DFT results

crystal & symmetry & system & method & remark & result \\
\hline
YCu₂O₄ & C2/c & - & r2SCAN+U+rVV10 & - & total magnetic moment per atom 0.00 μB per atom \\
(101̄0)-oriented actinium(III) bromide surface & P6₃/m & - & r2SCAN+rVV10 & - & surface energy γ 0.25 J/m^2 \\
CsCuCl₂ & I4/mcm & - & r2SCAN meta-GGA & - & rigidity modulus 6 GPa; Young modulus 15 GPa \\
Hf10Ga7 & P-31m & interstitial He & r2SCAN meta-GGA & - & change in total magnetic moment of the cell on adding one He atom 0.00 Bohr magnetons \\
ordered LiTa₀.₅Nb₀.₅O₂ & Pm & - & HSE06 with spin-orbit coupling & - & theoretical Eg 0.87 eV \\
HgIn₂Se₃S & R3̄m & - & QSGW with the vertex & - & vertex-corrected QSGW band gap 0.71 eV; minimum direct band gap from QSGW with vertex corrections 0.89 eV \\
RbAgZrSeS₂ & Pnma & - & r2SCAN meta-GGA & - & ΔHf -1.37 eV atom⁻¹ \\
Nb₄MnGaSi₂ & I4/mcm & - & r2SCAN meta-GGA & - & bulk modulus 179 GPa \\
K₄HgMo₃O₁₂ & C2/c & - & r2SCAN meta-GGA & - & cell volume per atom 18.0 Å^3/atom \\
MoAl₃ & Immm & - & r2SCAN meta-GGA & - & bulk modulus 148 GPa \\
YZrRe₂Os₂ & C2/m & - & r2SCAN meta-GGA & - & density ρ 14.66 g/cc; energy relative to competing phases -3 meV/atom; cohesive energy (E_coh) 7.23 eV atom⁻¹; density of states at the Fermi level 0.64 per eV per atom \\
Zn₄GeS₆ & I4̄2d & - & HSE06 hybrid DFT & - & total magnetic moment per atom 0.00 μB per atom \\
Sc3ZrGaSi2Te & Cmcm & (010) surface & r2SCAN+rVV10 & - & electron work function 3.85 eV \\
(213̄0)-oriented YZrRe₃Os surface & P6₃mc & - & r2SCAN meta-GGA & - & electron work function 3.71 eV \\
(1 1 1̄)-oriented Ag₇RhP₈N₁₆ surface & P2 & - & r2SCAN meta-GGA & may be polar & surface energy γ 1.32 J/m^2 \\
Sn8W8O33 & P1 & - & r2SCAN+U & - & energy relative to competing phases 55 meV/atom \\
Sr₆La₆RhPd₂₄Zn₈ & Pm3̄m & - & r2SCAN meta-GGA & - & theoretical Eg 0.00 eV \\
Bi₁₄SnTcAs₈S₁₂ & Pm & - & r2SCAN meta-GGA & - & density ρ 7.09 g/cc; energy relative to competing phases 104 meV/atom; cohesive energy (E_coh) 2.95 eV atom⁻¹ \\
Ba₇YF₁₇ & F4̄3m & - & r2SCAN meta-GGA & - & theoretical Eg 6.88 eV \\
(1 0 0)-oriented Be₄As₂O surface & I4̄2d & - & r2SCAN+rVV10 & - & ionization energy 4.78 eV \\
Ca₁₈HfOsMo₄O₃₆ & P3̄ & - & r2SCAN meta-GGA & - & ΔHf -2.90 eV atom⁻¹ \\
AgCdGaTe₃ & Cm & - & r2SCAN+rVV10 & - & rigidity modulus 15 GPa; Young modulus 40 GPa \\
(1 1 1)-oriented Li₄CaO surface & P4/nmm & - & r2SCAN meta-GGA & - & surface energy γ 0.54 J/m^2 \\
(1 1 0)-oriented Ba₉Sn₄O₁₇ surface & I4̄ & alternative slab cut & r2SCAN meta-GGA & may be polar & surface energy γ 0.91 J/m^2 \\
Ac3IrC4 & C2/m & - & r2SCAN+rVV10 & - & total magnetic moment per atom 0.00 μB per atom \\
Pd₇Se₂ & P2₁/c & - & r2SCAN meta-GGA & - & total magnetic moment per atom 0.00 μB per atom \\
Be₂TeO₅ & C2/c & - & HSE06 hybrid DFT & - & theoretical Eg 4.55 eV \\
(2 1 0)-oriented TiCoP surface & Pnma & - & RPBE & on (210), next to Co and Ti & RPBE activation energy for N₂* dissociation 2.19 eV; dissociative adsorption barrier of gas-phase N₂ (RPBE) 1.79 eV; DFT-RPBE energy of side-by-side N₂ dissociation products 1.63 eV; DFT-RPBE transition state energy for dissociative chemisorption of N₂ 1.79 eV \\
EuGa18B5ON23 & P1 & - & r2SCAN meta-GGA & - & cell volume per atom 10.6 Å^3/atom \\
LiIn4Al3As6Te2 & P-4 & - & r2SCAN+rVV10 & - & bulk modulus 53 GPa \\
PbTiI6 & P-3m1 & - & r2SCAN meta-GGA & - & theoretical min. direct gap 2.12 eV \\
Yb₂Ta₆C₇ & P3̄m1 & - & r2SCAN meta-GGA & - & total magnetic moment per atom 0.00 μB per atom \\